Computed values

Formula, System, Functional, Remark, Result
gaseous TaO2, name: tantalum dioxide, B2GP-PLYP-D3(BJ)//ωB97X-D3(BJ), not checked against measurements, vertical IP 8.56 eV; adiabatic ionization energy 8.56 eV; electron affinity at the fixed neutral geometry 2.09 eV; EA_ad 2.15 eV; negative-ion vertical detachment energy 2.18 eV
gaseous Ru(PhEt)(C4H6), name: (butadiene)(ethylbenzene)ruthenium, r2SCAN-D4//ωB97X-D3(BJ), not checked against measurements, vertical IP 6.76 eV; adiabatic ionization energy 6.19 eV
gaseous Si(OSiH3), name: (siloxo)silicon, B2GP-PLYP-D3(BJ)//ωB97X-D3(BJ), not checked against measurements, vertical IP 6.65 eV; adiabatic ionization energy 6.18 eV; electron affinity at the fixed neutral geometry 0.47 eV; EA_ad 0.68 eV; negative-ion vertical detachment energy 0.91 eV
gaseous SnH2(AsH3), name: (arsine)dihydridotin, r2SCAN-D4//ωB97X-D3(BJ), not checked against measurements, vertical IP 7.96 eV; adiabatic ionization energy 7.47 eV; EA_ad 0.93 eV; negative-ion vertical detachment energy 1.36 eV
gaseous PbF2, name: lead difluoride, PBE0-D3(BJ)//ωB97X-D3(BJ), not checked against measurements, vertical IP 11.49 eV; adiabatic ionization energy 11.27 eV; electron affinity at the fixed neutral geometry 1.14 eV; EA_ad 1.29 eV; negative-ion vertical detachment energy 1.45 eV
gaseous SbCl5, name: antimony pentachloride, ωB97M-V//ωB97X-D3(BJ), not checked against measurements, vertical IP 11.51 eV; adiabatic ionization energy 10.41 eV; electron affinity at the fixed neutral geometry 2.49 eV; EA_ad 3.60 eV; negative-ion vertical detachment energy 4.42 eV
gaseous NbF2Cl, name: chlorodifluoroniobium, r2SCAN-D4//ωB97X-D3(BJ), not checked against measurements, vertical IP 8.43 eV; adiabatic ionization energy 8.18 eV; electron affinity at the fixed neutral geometry 1.00 eV
gaseous AlMe2(PH3), name: dimethyl(phosphine)aluminium, B2GP-PLYP-D3(BJ)//ωB97X-D3(BJ), not checked against measurements, vertical IP 5.95 eV; adiabatic ionization energy 5.16 eV; electron affinity at the fixed neutral geometry 0.18 eV; EA_ad 0.53 eV; negative-ion vertical detachment energy 0.81 eV
gaseous Rh(Me-amd), "name: (N,N'-dimethylacetamidinato)rhodium", B2GP-PLYP-D3(BJ)//ωB97X-D3(BJ), not checked against measurements; a ground state's spin is unsure; spin-contaminated, vertical IP 6.49 eV; adiabatic ionization energy 6.23 eV; EA_ad 0.37 eV
gaseous Cu(PH3), name: (phosphine)copper, ωB97M-V//ωB97X-D3(BJ), not checked against measurements, vertical IP 5.79 eV; adiabatic ionization energy 5.73 eV; electron affinity at the fixed neutral geometry 0.28 eV; adiabatic EA with the anion optimized to a complex of weakly interacting fragments 0.82 eV; vertical detachment energy (VDE) of the anion as a loosely bound fragment complex 1.21 eV
gaseous HfEt(NMe2)3, name: tris(dimethylamido)(ethyl)hafnium, r2SCAN-D4//ωB97X-D3(BJ), not checked against measurements, vertical IP 6.98 eV; adiabatic IE with rearrangement upon ionization 6.73 eV
gaseous H2S, name: hydrogen sulfide, PBE0-D3(BJ)//ωB97X-D3(BJ), -, vertical IP 10.34 eV
gaseous FeO(OH), name: hydroxooxoiron, B2GP-PLYP-D3(BJ)//ωB97X-D3(BJ), not checked against measurements; a ground state's spin is unsure, vertical IP 10.64 eV; electron affinity at the fixed neutral geometry 1.90 eV; EA_ad 2.02 eV
gaseous V(OMe)4, name: tetramethoxovanadium, ωB97M-V//ωB97X-D3(BJ), not checked against measurements, vertical IP 7.79 eV; adiabatic ionization energy 7.08 eV; electron affinity at the fixed neutral geometry 0.46 eV; EA_ad 1.41 eV; negative-ion vertical detachment energy 2.17 eV
gaseous AuF2, name: gold difluoride, B2GP-PLYP-D3(BJ)//ωB97X-D3(BJ), "not checked against measurements; an electronic state is unsure; not a one-electron transition, so may not be a spectrum's first strong band", vertical IP 12.16 eV
gaseous BiMe2, name: dimethylbismuth, ωB97M-V//ωB97X-D3(BJ), not checked against measurements, vertical IP 7.18 eV; electron affinity at the fixed neutral geometry 0.80 eV; EA_ad 0.90 eV; negative-ion vertical detachment energy 0.90 eV
gaseous TiCl2(OH), name: dichloro(hydroxo)titanium, r2SCAN-D4//ωB97X-D3(BJ), not checked against measurements, vertical IP 8.44 eV; adiabatic ionization energy 8.21 eV; electron affinity at the fixed neutral geometry 0.85 eV
gaseous Rh(allyl)(CO)3, name: (allyl)tricarbonylrhodium, PBE0-D3(BJ)//ωB97X-D3(BJ), not checked against measurements, "vertical IP 8.00 eV; adiabatic ionization energy 7.44 eV; electron affinity (adiabatic, anion rearranged) 0.81 eV; anion vertical detachment energy (after anion rearrangement) 1.69 eV"
gaseous Co(CO)2(NO)(NH3), name: amminedicarbonyl(nitrosyl)cobalt, B2GP-PLYP-D3(BJ)//ωB97X-D3(BJ), not checked against measurements; an electronic state is unsure, vertical IP 7.95 eV
gaseous Re(OH), name: hydroxorhenium, r2SCAN-D4//ωB97X-D3(BJ), not checked against measurements, vertical IP 7.54 eV; adiabatic ionization energy 7.50 eV; electron affinity at the fixed neutral geometry 0.59 eV; EA_ad 0.74 eV; negative-ion vertical detachment energy 1.11 eV
gaseous HfF4(CO), name: carbonyltetrafluorohafnium, ωB97M-V//ωB97X-D3(BJ), "not checked against measurements; probably too low, as the hole spreads too widely", vertical IP 14.15 eV
gaseous CuCp(NH3), name: ammine(cyclopentadienyl)copper, B2GP-PLYP-D3(BJ)//ωB97X-D3(BJ), not checked against measurements, vertical IP 6.84 eV; adiabatic ionization energy 6.76 eV
gaseous TiCl4(NCMe), name: (acetonitrile)tetrachlorotitanium, PBE0-D3(BJ)//ωB97X-D3(BJ), not checked against measurements, vertical IP 10.21 eV; adiabatic ionization energy 9.32 eV; electron affinity at the fixed neutral geometry 1.90 eV; adiabatic EA with the anion optimized to a complex of weakly interacting fragments 2.90 eV; vertical detachment energy (VDE) of the anion as a loosely bound fragment complex 3.68 eV
gaseous WH2Cl3, name: trichlorodihydridotungsten, ωB97M-V//ωB97X-D3(BJ), not checked against measurements; a structure keeps a stray imaginary mode, vertical IP 8.55 eV; adiabatic ionization energy 8.33 eV; electron affinity at the fixed neutral geometry 1.76 eV; EA_ad 2.38 eV
gaseous NbBr4, name: niobium tetrabromide, B2GP-PLYP-D3(BJ)//ωB97X-D3(BJ), not checked against measurements, vertical IP 7.31 eV; adiabatic ionization energy 7.23 eV; electron affinity at the fixed neutral geometry 2.24 eV; EA_ad 2.61 eV; negative-ion vertical detachment energy 2.85 eV
gaseous BH(NH2)2, name: diaminoborane, B2GP-PLYP-D3(BJ)//ωB97X-D3(BJ), -, vertical IP 9.40 eV
gaseous AlCl2(dmae), name: dichloro(2-dimethylaminoethoxo)aluminium, ωB97M-V//ωB97X-D3(BJ), not checked against measurements, vertical IP 9.96 eV; adiabatic ionization energy 9.31 eV
gaseous SiHBrI2, name: bromodiiodosilane, PBE0-D3(BJ)//ωB97X-D3(BJ), -, vertical IP 9.37 eV
gaseous PH(iPr), name: hydrido(isopropyl)phosphorus, B2GP-PLYP-D3(BJ)//ωB97X-D3(BJ), not checked against measurements, vertical IP 8.58 eV; adiabatic IE with rearrangement upon ionization 7.80 eV; electron affinity at the fixed neutral geometry 0.85 eV; EA_ad 0.94 eV; negative-ion vertical detachment energy 0.95 eV
gaseous Ti(NHMe)(OMe)3, name: trimethoxo(methylamido)titanium, r2SCAN-D4//ωB97X-D3(BJ), not checked against measurements, vertical IP 8.03 eV; adiabatic ionization energy 7.26 eV; EA_ad 0.07 eV; negative-ion vertical detachment energy 0.67 eV
gaseous Ru(CO)5, name: pentacarbonylruthenium, r2SCAN-D4//ωB97X-D3(BJ), not checked against measurements, vertical IP 8.68 eV; adiabatic ionization energy 7.79 eV; EA_ad 1.01 eV; negative-ion vertical detachment energy 2.18 eV
gaseous SnCl2(AsH3), name: (arsine)dichlorotin, r2SCAN-D4//ωB97X-D3(BJ), not checked against measurements, vertical IP 8.99 eV; adiabatic ionization energy 8.62 eV; electron affinity at the fixed neutral geometry 0.53 eV; adiabatic EA with the anion optimized to a complex of weakly interacting fragments 1.48 eV; vertical detachment energy (VDE) of the anion as a loosely bound fragment complex 1.90 eV